Simulation summary

With transition-state theory on HSE06-D3(BJ)//r²SCAN+rVV10, we obtain for the reaction N-H* + Ru(PhEt)(Et-chd) → N-Ru(Et-chd)(PhEt·H)* (Ru(PhEt)(Et-chd) = (1-ethyl-1,4-cyclohexadiene)(ethylbenzene)ruthenium) at a full inhibitor layer of acetylacetone (enol) (bound by Hacac + NH2* → C5H7O2* + NH3; 3.4 per nm²) on amorphous Si$_3$N$_4$ surface with 4.3 NH$_2$ nm⁻² and 4.3 NH nm⁻² (1.16 nm² surface unit cell, gas-phase pressure of 10 Pa) (remark: not checked against measurements; crowded by its periodic images; from a constrained structure, not a true saddle; its edge-sharing tetrahedra may be unusually reactive; one patch of a glass that a learned potential made; the final products' energy is unknown; the slab has a lower form; with estimated vibrations) a common logarithm of the net per-site reaction rate in s⁻¹ at 150 °C, competition from other reactions ignored of -94.5, a common logarithm of the net per-site reaction rate in s⁻¹ at 250 °C, competition from other reactions ignored of -76.9 and a common logarithm of the net per-site reaction rate in s⁻¹ at 350 °C, competition from other reactions ignored of -65.0.